Calculated properties

Q: What does BLYP give for MgPbCdCuTe4 (P2/m, #10) (remark: doubtful: it includes the strain energy of another functional's geometry)?
A: The formation energy per atom is -0.28 eV per atom.

Task: estimate the DFT-PBEsol result for Nb2Pt (I4/mcm, #140) ((001)-plane biaxial strain: -1.6%).
Answer: lowest zone-center optical phonon frequency (negative if imaginary) 91.47 cm-1

Task: estimate the DFT-PBEsol result for BaSiN2 (I-42d, #122) ((110)-plane biaxial strain: +1.6%).
Answer: static relative permittivity 27.6

Q: What does DFT-PBEsol give for La2B2O4SeS (Cm, #8)?
A: The average volume per atom is 21.7 Å3/atom.